Simulation summary

Calculations on GaScN₂ (space group P2/m, no. 10) with DFT-PBEsol yield a minimum optical phonon frequency ω_min at the Γ point (imaginary modes negative) of 99.73 1/cm.